Simulation summary

| Formula | System | Method | Remark | Result |
|---|---|---|---|---|
| Ge(111) with one H on each top Ge atom | etch step (*Ge)SiF3 + F(g) → *Ge• + SiF4(g) (F• breaking the last Si-Ge back bond, from the Si side), in-plane supercell area: 1.25 nm2 | HSE06-D3(BJ)//r2SCAN+rVV10 | this method missed its lab check on barriers; its electronic state is in doubt; no saddle was found; semilocal DFT tends to lower or remove radicals' barriers | largest cumulative energy rise from any state to a later one on the reaction and desorption pathway 0.24 eV |
| outward diffusion of O at the Si-terminated C49-TiSi2(021) surface | axes a < c < b, 1.2 O atoms/nm², from its most stable site up to 2.37 Å deep to that on the surface | RPBE on rescaled rev-vdW-DF2 geometries | not checked against measurements; the real surface would probably be partly covered by its own adatoms; metastable, as a structure with a displaced host atom lies lower; the saddle leads to a state with a displaced host atom | overall electronic energy barrier (w/o ZPVE) 0.30 eV |
| β-Ga2O3(010) (clean surface) | etch step *Ga + *OH + HF(g) → *Ga-F + H2O(g) (HF turning OH into H2O; once the site has reacted with 1 HF), lateral cell size: 1.37 nm² | rev-vdW-DF2//r2SCAN+rVV10 | not checked against measurements; a higher saddle may lie on the way; includes a rearrangement after desorption; the surface is metastable, as it has a lower form | max(E_later − E_earlier) over all pairs of states on the reaction pathway, desorption included 1.56 eV |
| fluorinated monoclinic ZrO2(-111), with 18.0 F per nm² | ligand transfer F* + BBr3 → Br* + BFBr2, which hands Br to a top Zr atom (originally bonded to 5 F and 3 O), 1.33 nm² cell | HSE06-D3(BJ)//r2SCAN+rVV10 | r2SCAN+rVV10 missed its lab check on barriers; a higher saddle may lie on the way; includes a rearrangement after desorption; the starting site has a lower form; the surface is metastable, as it has a lower form | largest cumulative energy rise from any state to a later one on the reaction and desorption pathway 0.48 eV |